Calculated properties

formula; space group; case; method; remark; result
zinc blende ZnO with Li on 4.17% of the cation sites and In on 4.17% of the cation sites; -; stress-free, one quasi-random Zn44Li2In2O48 cell; LDA; not checked against measurements; lattice constant a 4.503 Å
single molybdenum adatom on W(110) whose surface layer is a quarter Zn; -; -; transition-state theory on PBEsol with r²SCAN+rVV10's prefactor; "not checked against measurements; the added element's arrangement is assumed"; "per-path rate constant for hopping in the lowest-barrier direction at 25 °C 8.6e-16 s⁻¹; per-path rate constant for hopping in the lowest-barrier direction at 100 °C 3.1e-10 s⁻¹; per-path rate constant for hopping in the lowest-barrier direction at 250 °C 0.00066 s⁻¹; per-path rate constant for hopping in the lowest-barrier direction at 400 °C 2.1 s⁻¹"
zinc-blende SiGe; F-43m; B on Ge's site next to a vacancy of Si, an ordered alloy, charge 0, spin 1/2, about Cs symmetry, nucleus: Ge with 4 Si at 2.40 to 2.41 Å, 3.95 Å from the atom with the most spin, mean of 2 alike; HSE06; -; "spin density integrated over the atom's Voronoi cell 0.035 electrons; Ns↑ − Ns↓ in the atom's PAW sphere 0.004 electrons; PAW-sphere p spin population of the atom 0.018 electrons; integrated d spin density inside the atomic PAW sphere 0.001 electrons"
amorphous mixed oxide of indium, gallium and zinc in the atomic proportions 3:1:1; -; O atom (bonded to 2 In, 1 Ga and 1 Zn at 1.91 to 2.51 Å), quenched sample no. 3, free of defects; LAK on r²SCAN geometries; "such values missed their lab check; a learned potential made the glass"; NQCC C_Q for ¹⁷O 1.82 MHz
nickel monoaluminide (NiAl); Pm3̄m; (123)[1̄1̄1] shear loading, all other σij = 0; r²SCAN; not checked against measurements; engineering shear strain γm corresponding to the stress maximum 36.8 %
hydrogenated amorphous carbon (a-C:H) with 36% H (modelled as C96H54); -; one CH4 molecule, at one cell's bottleneck, centred 1.8 Å from the nearest atom of the undisturbed glass, closest contact H to H 1.66 Å, at the transition state; r²SCAN+rVV10; "the glass is a bond-switching model; a lower path may be missing"; "7th highest guest harmonic frequency in the frozen-host approximation 1380 cm⁻¹; 8th highest guest harmonic frequency in the frozen-host approximation 1360 cm⁻¹; 9th highest guest harmonic frequency in the frozen-host approximation 1350 cm⁻¹; 10th highest guest harmonic frequency in the frozen-host approximation 710 cm⁻¹; 11th highest guest harmonic frequency in the frozen-host approximation 560 cm⁻¹; 12th highest guest harmonic frequency in the frozen-host approximation 430 cm⁻¹"
ruthenium (0001) surface, bare before adsorption, with 15.9 × 10¹⁴ O atoms/cm² adsorbed; -; A = 0.76 nm² per surface cell; r²SCAN+rVV10; -; "Q_Bader (mean, before modification) of surface Ru that ends up bonded to 3 added O -0.06 e; mean Bader charge of surface Ru bonded to 3 added O, after modification 0.76 e; average backbond length to Ru before the modification for surface Ru bound to 3 of the added O (intact backbonds only) 2.656 Å; final mean length of surviving Ru–Ru back bonds at surface Ru coordinated by 3 added O 2.698 Å"
a-Si:H with 10 at.% H (H₁₂Si₁₀₈ model); -; reaction Si-H + HF → Si-F + H2 of one molecule with one Si-H bond, at one 1.49 Å bond picked as typical, with the attacked Si bonded to 2 H and 2 Si, and the leaving H to 1 Si; transition-state theory on r²SCAN+rVV10; "not checked against measurements; a learned potential made the glass; may be several orders of magnitude too high; no tunnelling or back reaction"; log10 rate coefficient (s⁻¹, molecule already at the bond, 25 °C) -2.2
a-InGaZnO₄; -; O atom (bonded to 1 In and 2 Ga at 1.85 to 2.06 Å), quenched sample no. 4, free of defects; LAK on r²SCAN geometries; "such values missed their lab check; a learned potential made the glass"; NQCC C_Q for ¹⁷O 2.69 MHz
antipolar orthorhombic (Pbca) Hf0.5Zr0.5O2 with Gd on 3.12% of the cation sites, Ga on 3.12% of the cation sites and compensating vacancies on 1.56% of the O sites; -; stress-free, one quasi-random Hf15Zr15GdGaO63 cell; r²SCAN+rVV10; -; "mean Bader charge on Gd atoms 2.21 e; mean Bader charge on Hf atoms 2.73 e; mean Bader charge on Zr atoms 2.68 e; mean Bader charge on Ga atoms 2.00 e; mean Bader charge on O atoms -1.35 e"
InP (F-43m) with Sn on 1.56% of the In sites (3.1×10²⁰ cm⁻³); -; periodic array of neutral dopants, at the undoped r2SCAN+rVV10 lattice, no spin-orbit coupling; r²SCAN; "the same calculation in HSE06 missed its lab check; the band is ill-defined at some k-points; the sampled k-points may miss some valleys"; "electron effective mass from the plasma frequency 0.249 m₀; plasma energy Ep without background dielectric screening 1.30 eV"
ZrF₄(100) in the β phase; -; reaction Zr* + 4 F* + TMEDA(g) → Zr vacancy + ZrF4(TMEDA)(g) (TMEDA = tetramethylethylenediamine) at a top Zr atom (originally bonded to 6 F), A = 1.54 nm² per surface cell; ωB97M-V//r²SCAN+rVV10; not checked against measurements; overall reaction energy per atom removed 1.42 eV
rock-salt silver monofluoride; -; cell and coordinates from the r²SCAN meta-GGA; PBEsol; "it has a gap, or nearly one, in some functional, so may be no metal; the lattice has imaginary phonons at 295 K in one or more functionals"; ρ₀ × λ, isotropic constant electron mean free path 61.7 ×10⁻¹⁶ Ω m²
m-hafnium dioxide; -; O vacancy (V_O), most stable geometry for each charge state; HSE06; not checked against measurements; "relaxation volume in charge state 0 -1.3 Å³; strain derivative of the formation energy in charge state 0 under tensile biaxial strain in the (001) plane 6 meV/%; strain derivative of the defect formation energy under uniaxial tension along [100], charge state 0 2 meV/%"
isolated neutral V–La diatomic system; -; lowest electronic state found, relative to the separated-atom limit; scalar-relativistic ωB97M-V; not checked against measurements; "V(r = 0.7 Å) 625.4 eV; V(r = 0.8 Å) 389.8 eV; V(r = 0.9 Å) 244.2 eV; V(r = 1 Å) 150.8 eV; V(r = 1.1 Å) 95.45 eV; V(r = 1.2 Å) 61.36 eV"
titanium-doped ZrO₂ in the polar Pca2_1 phase, Ti on 6.25% of cation sites; -; +1% biaxially strained (111) film, disorder represented by a single Zr₃₀Ti₂O₆₄ SQS, concerted polarization flip via Pbcm as the oxygens pass between cations from one side of their plane to the other; PBEsol; "the same calculation in r2SCAN+rVV10 missed its lab check; real films switch at far lower fields"; "ideal coercive field from the steepest point of the switching energy profile, forward 13.2 MV/cm; Ec,int from the path's maximum slope, backward direction 14.1 MV/cm"
reaction Hf(N(CH3)2)2(NH3)* → Hf(N(CH3)2)(NH3)* + N(CH3)2* on Hf/N-terminated HfN(100); -; -; harmonic transition-state theory on RPBE//rev-vdW-DF2; "the program warned about an electronic state; a lower minimum than the products' lies just after the saddle"; 300 °C reverse rate constant per site at unit coverages, log10(k/s⁻¹) 5.8
H₂PO₄⁻-assisted hydrolysis of the Si–N bond in Si(NH₂)₂F-NHSiH₃ (a silicon nitride cluster model) in aqueous solution; -; extra explicit waters: 3, etchant: 1 M, mechanism: associative; PBE0-D3(BJ)/SMD//B3LYP-D4; "this method missed its lab check; in ωB97M-V/SMD it lies below a neighboring minimum, so is no barrier from that side"; "ΔG of TS2 vs. separated reactants (H transfer, 25 °C) 11.3 kJ mol⁻¹; Gibbs energy ΔG of transition state 3 (hydrogen transfer step) with respect to infinitely separated reactants at 25 °C -6.5 kJ mol⁻¹; Gibbs energy of the sixth transition state relative to the separated reactants (H transfer, 25 °C) -22.4 kJ/mol"
Cl-for-Al substitution at the coincidence-type interphase boundary between (111)-oriented Al₃Sc and (0001)-oriented Ti; -; one solute per 0.87 nm² of interface, lattice-matched at 1:4 surface cells with a 0° twist, mismatch strain of -1.6% and -1.6% taken up by Ti; r²SCAN; "not checked against measurements; an idealized interface, with no sites tried inside the Ti; the conductor would break within itself first"; surface segregation energy of a substitutional solute from bulk Al₃Sc onto the Al₃Sc fracture surface (< 0 when bound) -3.37 eV
bond scission in a free GeH₂(NH₂)₂ molecule to form GeH₂(NH₂) and NH₂; -; -; CCSD(T)//ωB97X-D3(BJ); not checked against measurements; D_0 3.64 eV
a Ge dangling bond (backed by three Ge) with P in place of the Ge near the interface of Al2O3 on Ge(001); -; 0.5 Å into the Ge from interface 2, the lower (001) face of Ge against Al2O3; r²SCAN; "one site in one model; shallow levels aren't counted"; q for all EF within the Ge band gap 0.00 e
bare silicon (001) surface with a 2×1 reconstruction; -; band of the Si-H stretch of SiH2 bonded to C and Si (2 modes per cell) at the reacting site after the step SiH3CH3(g) → SiH2CH3* + H* (at the two atoms of one dimer (bare Si and bare Si)), A_cell = 2.4 nm²; r²SCAN+rVV10; the product may have lower forms; "minimum harmonic wavenumber among the band's modes 2166 cm⁻¹; harmonic vibrational frequency of the band's highest mode 2193 cm⁻¹; band position in the harmonic approximation with the electric vector perpendicular to the surface 2193 cm⁻¹; infrared absorption wavenumber (harmonic approx., in-plane field) 2174 cm⁻¹"
extra Mg atom in organosilicate glass (SiCOH) with one methyl group to three Si; -; defect charge +1, energetically preferred site of each cell, arithmetic mean over cells; r²SCAN; the glass is a bond-switching model; "net Bader charge of Mg 1.10 e; total magnetic moment 1 μB"
TiHCpCl2 adsorbed on Al-terminated Al3Ti(110); -; -; rev-vdW-DF2; -; "d_Ti–Cl of the adsorbed species 2.56 Å; d_Ti–H of the adsorbed species 1.88 Å"
wurtzite Al0.83Sc0.17N with Lu on 4.17% of the cation sites; -; stress-free, one quasi-random Al38Sc8Lu2N48 cell, single domain; r²SCAN+rVV10; this method missed its lab check; "d33 11.3 pm/V; d31 -4.4 pm/V; d15 -2.9 pm/V; d33,f piezo coefficient of a clamped thin film (c-axis direction) 7.23 pm/V"
anatase TiO₂ co-doped with 1 Sc and 1 V on Ti sites per 16 formula units; -; stress-free P1 structure, lowest-energy arrangement identified, parent anatase axes, a ≤ b; LDA; "not checked against measurements; the cell is polar, so this may be a frozen ferroelectric's response; includes local shifts around the defects"; polarization estimated from nominal ionic charges 4.4 μC cm⁻²
wurtzite gallium mononitride; -; Cl incorporated on the N sublattice (Cl_N), net charge +2 e; r²SCAN; -; "distance between Cl and its 3 nearest Ga neighbours 2.36 Å; Cl–Ga stretching force constant for the 3 nearest Ga neighbors 3.5 eV/Å²; 4th shortest Cl–Ga interatomic distance 2.42 Å; spring constant along the line from chlorine to the 4th closest gallium atom 2.5 eV/Å²"
Pd₃As; I4̄; cell and coordinates from the r²SCAN meta-GGA; LAK; -; "ρ₀λ product along a (constant mean free path approximation) 32.1 ×10⁻¹⁶ Ω m²; product of bulk resistivity and electron mean free path for current along c, with constant mean free path 16.1 ×10⁻¹⁶ Ω m²; ρλ (constant λ, from direction-averaged σ) 24.1 ×10⁻¹⁶ Ω m²"
amorphous SiO2 on amorphous InGaZnO4 (model 2); -; "Zn atom (bonded to 5 O at 2.03 to 2.21 Å; 6.7 Å into the amorphous InGaZnO4 from the interface) in a stack"; PBEsol ΔSCF on HSE06 geometries; "atoms' shifts narrowly missed their lab check; one small model of the interface"; "Zn 2p CLS vs. mean BE inside a-InGaZnO₄ 0.05 eV; Zn 2p binding-energy shift in the initial-state approximation, referenced to the mean line inside the amorphous InGaZnO₄ layer -0.02 eV; final-state screening component of the Zn 2p XPS shift from the mean line in the bulk-like region of the amorphous InGaZnO₄ 0.07 eV"
dissociative attachment process e + ZrCl₂(NH₂)₂ → Cl + ZrCl(NH₂)₂⁻ in the gas phase; -; -; ωB97M-V//ωB97X-D3(BJ); not checked against measurements; 0 K thermochemical limit for the reaction 4.63 eV
amorphous Si₃N₄ film surface with NH₂ and NH site densities of 4.3 and 4.3 nm⁻², respectively; -; "reaction [C5HF6O2]* + RuO4 → [C5HF6O2]O2RuO2* at a full inhibitor layer of hexafluoroacetylacetone (enol) (bound by Hhfac + NH2* → C5HO2F6* + NH3; 1.7 per nm²), slab cell with a surface area of 1.16 nm²"; rev-vdW-DF2//r²SCAN+rVV10; "not checked against measurements; its edge-sharing tetrahedra may be unusually reactive; its electronic state is in doubt; one patch of a glass that a learned potential made; the slab has a lower form"; ΔE_rxn (separated reactants → adsorbed products) -0.79 eV
Al(Me-amd)(C2H5) adsorbed on Al-terminated θ-CuAl2(001); -; Me-amd: N,N'-dimethylacetamidinate; rev-vdW-DF2; -; "work function change upon adsorption at one adsorbate per 1.46 nm² -0.37 eV; upper end of the adsorbate's harmonic vibrational spectrum 3013 cm⁻¹"